DFT results

Formula; Space group; Case; Functional; Remark; Result
regular near-interface Si–Si bond in SiO2/Si0.75Ge0.25(001) (Si0.75Ge0.25 pseudomorphic to Si); -; 1.5 Å into the Si0.75Ge0.25 from interface 1, total charge 0, reaction: Si-Si + HF → Si-F + H-Si; RPBE; "one path at one site in one model; not checked against measurements"; "E_a,fwd 0.07 eV; activation energy of the reverse reaction 1.64 eV; reaction energy (negative = exothermic) -1.57 eV"
hydroxylated bixbyite In2O3(111), with 3.4 bridging OH per nm²; -; "band of the rock of CH3 bonded to Si (mixed with the antisymmetric Si-C stretch of CH3 bonded to Si; the 3rd highest in wavenumber of 3 such; 2 modes per cell) at the reacting site after the step O-H* + SiMe3(NMe2) → O-SiMe3* + HNMe2, 1.8 nm² cell"; r²SCAN+rVV10; "such values missed their lab check in r2SCAN+rVV10; noisy force constants; the product may have lower forms"; "lowest harmonic normal-mode frequency within the band 664 cm^-1; harmonic vibrational frequency of the band's highest mode 670 cm^-1"
HfZrO4; Pc; Mn on Hf's site, polar orthorhombic phase, Hf and Zr in alternate (001) planes, charge 0, spin 3/2, about C1 symmetry, nucleus: O with 1 Mn at 1.85 Å and 2 Zr at 2.06 to 2.23 Å, 1.85 Å from the atom with the most spin; PBEsol on HSE06 geometries; -; "a_iso(¹⁷O) -1.67 MHz; ¹⁷O dipolar hyperfine coupling T (A∥ = a_iso + 2T) 3.87 MHz; e²qQ/h for ¹⁷O -4.48 MHz; Voronoi spin population of the atom 0.050 electrons"
amorphous Si3N4 surface terminated with 4.3 NH2 and 4.3 NH per nm²; -; "etch step (*N)SiF3 + HF(g) + NH3(g) → *NH + NH3(g) + SiF4(g) (HF breaking the last Si-N back bond, with NH3 as the proton's relay; once the site has reacted with 2 HF), Si site, reactant r(Si-F) = 1.58, 1.58, 1.58 Å and r(Si-N) = 1.67 Å, rupture of the 1.67 Å bond, A_cell = 1.16 nm²"; rev-vdW-DF2//r²SCAN+rVV10; "not checked against measurements; its edge-sharing tetrahedra may be unusually reactive; one patch of a glass that a learned potential made; one site of one small amorphous model; the surface is metastable, as it has a lower form"; "relative energy of the separated products (separated reactants = 0) -0.11 eV; energy change on forming the adsorbed products from the separated reactants -0.74 eV; E_des (both gaseous products together) 0.64 eV"